{"compound": "fluorine diffusion along the CSL heterointerface of Ir(111) and Ta-terminated TaN(0001) in the WC structure", "system": "16:13 coincidence cell, rotation angle 13.9°, TaN strained by 2.7% and 2.7%", "method": "RPBE", "remark": "the same calculation in r2SCAN missed its lab check; an idealized interface; metastable, as the host can rebuild around the defect", "segregation energy from the energetically most favorable site in bulk iridium (negative if exothermic) [eV]": -3.83}
{"compound": "Re diffusion along the Σ11 (113)[1-10] symmetric tilt grain boundary in fcc Ir", "method": "r²SCAN", "remark": "this method missed its lab check; not relaxed in its magnetic state", "segregation energy from the energetically most favorable site in bulk iridium (negative if exothermic) [eV]": -0.05}
{"compound": "S diffusion along the coincidence interface of Ir(111) with two sheets of graphene", "system": "near-coincidence match of 13:16 surface cells, in-plane rotation 13.9°, misfit accommodated by straining graphene -0.5% and -0.5%", "method": "RPBE+D4", "remark": "the same calculation in r2SCAN missed its lab check; an idealized interface", "segregation energy from the energetically most favorable site in bulk iridium (negative if exothermic) [eV]": -3.40}
{"compound": "Th diffusion along the coincidence interface of Ir(111) with N-terminated wurtzite AlN(000-1)", "system": "matched at 4:3 surface cells, rotated by 30°, AlN strained by 1% and 1%", "method": "GGA-PBEsol", "remark": "the same calculation in r2SCAN missed its lab check; an idealized interface", "segregation energy from the energetically most favorable site in bulk iridium (negative if exothermic) [eV]": -4.35}